First-principles data

Formula  Symmetry  Method  Result
PbO  No. 54  r²SCAN+rVV10  shear modulus μ 16 GPa; Young modulus 42 GPa
Ti3TaN4  No. 221  r²SCAN  ΔEf -1.7 eV atom⁻¹
Sr2V3O9  No. 9  r²SCAN+U (on a learned potential's structures, which DFT didn't relax again where its forces were small, with any size correction from that potential's own relaxations)  migration energy Em of Cu_i along the easiest route 0.79 eV
Sr3TaF11  No. 14  r²SCAN+rVV10  ΔEf -4.0 eV atom⁻¹